First-principles data

Within GGA-PBEsol, TaNbP2 (space group Pc) (Pc order with 38% unlike pairs) is found to have a density of 9.000 g/cm³, a mean distance to the nearest neighbour of 2.514 Å, a lattice constant a of 4.684 Å, a lattice constant b of 9.368 Å, a lattice constant c of 6.114 Å and a β of the conventional cell of 112.5 °.
Within GGA-PBEsol, W2Ta (space group I4/mmm) is found to have a density of 18.69 g/cm³, a mean distance to the nearest neighbour of 2.744 Å, a lattice constant a of 3.185 Å, a lattice constant c of 9.610 Å and a mean distance from the Ta site to its 8 nearest neighbours of 2.784 Å.
OsRb₂Cl₃Br₃ (space group Fmm2, orthorhombic) was studied in GGA-PBEsol, where its density equals 4.546 g/cm³, its mean distance to the nearest neighbour equals 2.652 Å, its lattice constant a equals 10.09 Å, its lattice constant b equals 10.09 Å, its lattice constant c equals 10.15 Å and its mean distance from the Rb site to its 12 nearest neighbours equals 3.577 Å.
B2 FeCo (space group Pm-3m, cubic) was studied in GGA-PBEsol, where its density equals 8.685 g/cm³, its mean distance to the nearest neighbour equals 2.425 Å, its lattice constant a equals 2.800 Å and its mean distance from the Co site to its 12 nearest neighbours equals 2.550 Å. In experiments on it, the density is 8.2 g/cm³ (wairauite) and a = 2.856 Å (wairauite).
Within GGA-PBEsol, GaAlIn₄Y₄N₁₀ (space group Pm, monoclinic) is found to have a density of 6.976 g/cm³, a mean distance to the nearest neighbour of 2.293 Å, a lattice constant a of 5.755 Å, a lattice constant b of 3.319 Å, a lattice constant c of 13.25 Å and a β of the conventional cell of 98.32 °.
PtHf₃S₈ (space group R-3m, rhombohedral) was studied in GGA-PBE, where its density equals 6.116 g/cm³, its mean distance to the nearest neighbour equals 2.487 Å, its lattice constant a equals 7.329 Å, its lattice constant c equals 17.28 Å and its mean distance from the Hf site to its 6 nearest neighbours equals 2.555 Å.
K3SbS4 (space group I-43m) was studied in r²SCAN, where its density equals 2.622 g/cm³, its mean distance to the nearest neighbour equals 2.662 Å, its lattice constant a equals 7.748 Å and its mean distance from the K site to its 4 nearest neighbours equals 3.166 Å.
Within GGA-PBEsol, Au₂Be (space group I4/mmm, tetragonal) is found to have a density of 15.95 g/cm³, a mean distance to the nearest neighbour of 2.497 Å, a lattice constant a of 2.910 Å, a lattice constant c of 9.908 Å and a mean distance from the Be site to its 10 nearest neighbours of 2.580 Å.
HfSi₂N₄ (space group P2₁/m, monoclinic) was studied in GGA-PBEsol, where its density equals 5.641 g/cm³, its mean distance to the nearest neighbour equals 1.780 Å, its lattice constant a equals 7.837 Å, its lattice constant b equals 3.051 Å, its lattice constant c equals 7.897 Å and its β of the conventional cell equals 115.0 °.
HgCd₄Se₅ (space group P3m1, trigonal) was studied in GGA-PBEsol, where its density equals 6.105 g/cm³, its mean distance to the nearest neighbour equals 2.642 Å, its lattice constant a equals 4.317 Å, its lattice constant c equals 35.23 Å and its mean distance from the Se site to its 4 nearest neighbours equals 2.643 Å.
Mo₃Cu (space group R-3m, rhombohedral) was studied in GGA-PBE, where its density equals 9.533 g/cm³, its mean distance to the nearest neighbour equals 2.729 Å, its lattice constant a equals 2.729 Å, its lattice constant c equals 28.48 Å and its mean distance from the Mo site to its 12 nearest neighbours equals 2.802 Å.
Ga5InSb6 (space group P3m1) was studied in r²SCAN, where its density equals 5.525 g/cm³, its mean distance to the nearest neighbour equals 2.665 Å, its lattice constant a equals 4.389 Å, its lattice constant c equals 21.51 Å and its mean distance from the Sb site to its 4 nearest neighbours equals 2.689 Å.
In2AlSb3 (space group C2221) was studied in r²SCAN, where its density equals 5.190 g/cm³, its mean distance to the nearest neighbour equals 2.734 Å, its lattice constant a equals 6.431 Å, its lattice constant b equals 19.25 Å and its lattice constant c equals 6.427 Å.
Zr₂CaSrO₆ (space group P4/mmm, tetragonal) was studied in DFT-LDA, where its density equals 4.960 g/cm³, its mean distance to the nearest neighbour equals 2.209 Å, its lattice constant a equals 5.772 Å, its lattice constant c equals 4.081 Å and its mean distance from the Zr site to its 6 nearest neighbours equals 2.041 Å.
Within PBE+D3(BJ), SnSSe (space group P3m1, trigonal) is found to have a density of 5.561 g/cm³, a mean distance to the nearest neighbour of 2.707 Å, a lattice constant a of 3.709 Å, a lattice constant c of 23.04 Å and a mean distance from the Sn site to its 6 nearest neighbours of 2.720 Å.
Within r²SCAN, Ga₂AsBi (space group P-4m2, tetragonal) is found to have a density of 7.793 g/cm³, a mean distance to the nearest neighbour of 2.743 Å, a lattice constant a of 5.313 Å, a lattice constant c of 3.196 Å and a mean distance from the Ga site to its 8 nearest neighbours of 3.028 Å.
Pb₃Sn₅O₈ (space group P4mm, tetragonal) was studied in rVV10, where its density equals 7.131 g/cm³, its mean distance to the nearest neighbour equals 2.289 Å, its lattice constant a equals 3.950 Å, its lattice constant c equals 20.04 Å and its mean distance from the Pb site to its 2 nearest neighbours equals 2.344 Å.
Within GGA-PBEsol, Hg₂SSe (space group Pmn2₁, orthorhombic) is found to have a density of 7.811 g/cm³ and a mean distance to the nearest neighbour of 2.572 Å.
Within GGA-PBEsol, γ-CuBr (space group F-43m, cubic) (-0.8% uniaxial strain along [110]) is found to have a density of 5.468 g/cm³, a mean distance to the nearest neighbour of 2.418 Å, a shortest distance from Cu to its first shell of neighbours of 2.418 Å, a longest distance from Cu to its first shell of neighbours of 2.420 Å and a mean transverse strain of 0.310 %. Measurements on unstrained CuBr (F-43m) find a density of 5.1 g/cm³.
Within GGA-PBE, MnFeCo (space group Fmm2) is found to have a density of 8.694 g/cm³, a mean distance to the nearest neighbour of 2.452 Å, a lattice constant a of 3.516 Å, a lattice constant b of 3.549 Å, a lattice constant c of 10.39 Å and a mean distance from the Co site to its 12 nearest neighbours of 2.476 Å.
Within GGA-PBEsol, AuCe₂O₄ (space group I4/mmm, tetragonal) is found to have a density of 9.071 g/cm³, a mean distance to the nearest neighbour of 2.237 Å, a lattice constant a of 4.122 Å, a lattice constant c of 11.66 Å and a mean distance from the Ce site to its 4 nearest neighbours of 2.369 Å.
Pd3AuCuSn (space group P3m1) was studied in GGA-PBE, where its density equals 11.94 g/cm³, its mean distance to the nearest neighbour equals 2.699 Å, its lattice constant a equals 4.485 Å, its lattice constant c equals 5.576 Å and its mean distance from the Cu site to its 11 nearest neighbours equals 2.838 Å.
PdLi₂O₂ (space group C2, monoclinic) was studied in GGA-PBE, where its density equals 4.681 g/cm³, its mean distance to the nearest neighbour equals 1.987 Å, its lattice constant a equals 4.865 Å, its lattice constant b equals 9.529 Å, its lattice constant c equals 4.826 Å and its β of the conventional cell equals 105.0 °. In the lab, PdLi2O2 (Li2CuO2 type, Immm) shows a density of 4.85 g/cm³ (single crystal, X-ray density, single-crystal X-ray diffraction).
L12 Pt₃Ti (space group Pm-3m, cubic) (-0.5% biaxial strain in the (110) plane) was studied in GGA-PBEsol, where its density equals 17.85 g/cm³, its mean distance to the nearest neighbour equals 2.743 Å, its shortest distance from Ti to its first shell of neighbours equals 2.743 Å, its longest distance from Ti to its first shell of neighbours equals 2.768 Å and its strain normal to the (110) plane equals 0.400 %.
Within GGA-PBEsol, GaScO₃ (space group R32, rhombohedral) is found to have a density of 5.093 g/cm³, a mean distance to the nearest neighbour of 1.990 Å, a lattice constant a of 5.141 Å, a lattice constant c of 13.90 Å and a mean distance from the Ga site to its 6 nearest neighbours of 2.023 Å.
RuAg₂LuO₄ (space group C2/m, monoclinic) was studied in GGA-PBE, where its density equals 8.112 g/cm³, its mean distance to the nearest neighbour equals 2.102 Å, its lattice constant a equals 12.89 Å, its lattice constant b equals 3.300 Å, its lattice constant c equals 5.412 Å and its β of the conventional cell equals 98.72 °.
Co₂PdMn (space group P4mm, tetragonal) was studied in GGA-PBE, where its density equals 9.101 g/cm³, its mean distance to the nearest neighbour equals 2.517 Å, its lattice constant a equals 2.793 Å, its lattice constant c equals 13.07 Å and its mean distance from the Pd site to its 8 nearest neighbours equals 2.672 Å.
Within GGA-PBEsol, AlInNSb (space group Pmm2, orthorhombic) is found to have a density of 5.579 g/cm³, a mean distance to the nearest neighbour of 2.182 Å, a lattice constant a of 3.182 Å, a lattice constant b of 4.302 Å, a lattice constant c of 6.035 Å and a mean distance from the In site to its 2 nearest neighbours of 2.298 Å.
Within GGA-PBEsol, GaIn5N6 (space group P3m1) is found to have a density of 6.798 g/cm³, a mean distance to the nearest neighbour of 2.100 Å, a lattice constant a of 3.479 Å, a lattice constant c of 16.96 Å and a mean distance from the In site to its 4 nearest neighbours of 2.145 Å.
PtTiSi (space group F-43m, cubic) (+0.5% uniaxial strain along [001]) was studied in GGA-PBE, where its density equals 8.770 g/cm³, its mean distance to the nearest neighbour equals 2.554 Å, its shortest distance from Pt to its first shell of neighbours equals 2.554 Å, its longest distance from Pt to its first shell of neighbours equals 2.554 Å and its mean transverse strain equals -0.186 %.
ReWTe₄ (space group Cm, monoclinic) was studied in rev-vdW-DF2, where its density equals 9.397 g/cm³, its mean distance to the nearest neighbour equals 2.707 Å, its lattice constant a equals 14.85 Å, its lattice constant b equals 3.406 Å, its lattice constant c equals 6.254 Å and its β of the conventional cell equals 100.4 °.
PbMg₂ (space group Fm-3m, cubic) was studied in GGA-PBEsol, where its density equals 5.359 g/cm³, its mean distance to the nearest neighbour equals 2.953 Å, its lattice constant a equals 6.819 Å and its mean distance from the Pb site to its 8 nearest neighbours equals 2.953 Å. As measured, it has a density of 5.1 g/cm³ (antifluorite) and a = 6.85 Å (antifluorite).